Simulation summary

| Compound | Case | Theory | Remark | Result |
|---|---|---|---|---|
| α-cristobalite SiO2(101) surface with a single-silanol density of 4.9 nm⁻² | reaction O-SiH3* + H2O + H2O → O-SiH2(OH)* + H2 + H2O (co-reactant's ligand exchange; following O-H* + SiH3(NiPr2) → O-SiH3* + HNiPr2; the grafted Si is bonded to one O of the surface), A = 1.63 nm² per surface cell | transition-state theory on rev-vdW-DF2//r²SCAN+rVV10 | r2SCAN+rVV10 missed its lab check on barriers; a higher saddle may lie on the way | lg(k/s⁻¹), adsorbed state → TS, at 100 °C -4.6; lg(k/s⁻¹), adsorbed state → TS, at 200 °C -1.3; lg(k/s⁻¹), adsorbed state → TS, at 300 °C 0.9; lg(k/s⁻¹), adsorbed state → TS, at 400 °C 2.4 |
| Al–Cl bond cleavage in Al(N(CH3)2)Cl2* yielding Al(N(CH3)2)Cl* and Cl* on the Al/Ni termination of NiAl(110) | - | RPBE//rev-vdW-DF2 | this method puts whole depositions too far uphill | reaction energy with each species adsorbed separately 0.37 eV |
| a Si dangling bond (backed by two Si and one O) near the interface of HfO2/SiO2 on Si(001) (model 2) | 0.5 Å into the Si from interface 4, the lower (001) face of Si against SiO2, total charge 0, reaction: Si• + H2 → Si-H + H | HSE06 | one path at one site in one model; the released atom ends up bonded, not free; this method missed its lab check | forward energy barrier 0.94 eV; reverse barrier 1.19 eV; reaction energy ΔEr (EFS − EIS) -0.25 eV |
| single Ru adatom on a WS2 monolayer | - | rev-vdW-DF2 | the same calculation in r2SCAN+rVV10 missed its lab check on metal adatoms | adatom binding energy relative to the free atom (negative = bound) -2.875 eV |
| amorphous Ta2O5 with 4.7 OH/nm² | reaction [C2H3O2]* + HfCl4 → Cl* + [C2H3O2]HfCl3* at a full inhibitor layer of acetic acid (bound by AcOH + OH* → C2H3O2* + H2O; 3.9 per nm²), less one molecule per cell,, surface cell area 1.27 nm², p = 10 Pa | transition-state theory on rev-vdW-DF2//r²SCAN+rVV10 | not checked against measurements; from a constrained structure, not a true saddle; in the adsorbed product the ligand only bridges to the surface; one patch of a glass that a learned potential made; the product can fall back, so it assumes a further step that takes 1 s; the slab has a lower form; with estimated vibrations | log₁₀ of the net reaction rate per surface site (s⁻¹) at 150 °C, side reactions ignored 0.0; log₁₀ of the net reaction rate per surface site (s⁻¹) at 250 °C, side reactions ignored 0.0; log₁₀ of the net reaction rate per surface site (s⁻¹) at 350 °C, side reactions ignored -0.1 |
| amorphous In-Ga oxide (In:Ga = 3:1) | O atom (bonded to 4 In; 2.86 Å from the defect) at an O vacancy holding two H (charge +2; as one H on metal and a hydroxyl; the missing O was bonded to 2 In and 2 Ga; nearest metals Ga at 2.0 Å, In at 2.2 Å, Ga at 2.2 Å, In at 2.7 Å and Ga at 3.4 Å) | r²SCAN | not checked against measurements; a learned potential made the glass; without the cell's charged background, about 0.2 eV higher per unit of positive charge; with the core hole its sign may differ | initial-state oxygen 1s core-electron binding energy minus its mean value in the film without defects -0.14 eV; initial-state O 1s core-level binding energy shift relative to the same atom in the defect-free structure 0.09 eV |
| otherwise clean Si(001)-2×1 | reaction Cl* + H* → HCl(g) (recombinative desorption) at neighbouring atoms of two dimers in one row (Si-Cl and C-H), 2.36 nm² cell | transition-state theory on r²SCAN+rVV10 | this method missed its lab check on barriers; a higher saddle may lie on the way; a state with two lone dangling bonds may have a lower, spin-polarized form; other bonds change too; the products lie above the transition state; the surface rearranged as it relaxed | log10(k/s⁻¹) at 400 °C -4.4; log10(k/s⁻¹) at 600 °C -0.1; log10(k/s⁻¹) at 800 °C 2.5; log10(k/s⁻¹) at 1000 °C 4.4 |
| an isolated pair of neutral Mn and Re atoms | lowest electronic state found | scalar-relativistic r²SCAN | - | energy gap between the two lowest electronic configurations found at 0.8 Å 0.75 eV; energy gap between the two lowest electronic configurations found at 0.9 Å 0.63 eV; energy gap between the two lowest electronic configurations found at 1 Å 0.29 eV; energy gap between the two lowest electronic configurations found at 1.1 Å 0.02 eV; energy gap between the two lowest electronic configurations found at 1.3 Å 0.01 eV; energy gap between the two lowest electronic configurations found at 1.4 Å 0.04 eV |
| Cu(100) under 1.5% of biaxial tension | - | r²SCAN+rVV10 | - | E_vac − EF 4.6 eV |
| hydrogen-terminated Si(111) surface | reaction SiCl2(g) + H* → SiHCl2* (insertion in a surface bond) at a surface Si atom, A = 1.15 nm² per surface cell | RPBE//r²SCAN+rVV10 | not checked against measurements | activation barrier from the adsorbed state 0.62 eV; TS energy vs. separated reactants 0.72 eV; reverse barrier 1.81 eV; energetic span of the reaction path (largest rise from any state to a later one) 0.72 eV |
| reaction Sc(N(CH3)2)* + H* → Sc* + HN(CH3)2* on Al/Sc-terminated Al3Sc(111) | - | rev-vdW-DF2 | this method puts whole depositions too far uphill | reaction energy with each species adsorbed separately 0.98 eV |
| the gas-phase reaction SiCl2I2 → SiCl2 + I2 | - | PBE0-D3(BJ) | the same calculation in ωB97M-V missed its lab check on main-group barriers | activation enthalpy at 298 K (one step) 300.5 kJ/mol; activation entropy at 298 K and 1 bar (one step) 20 J/(mol K) |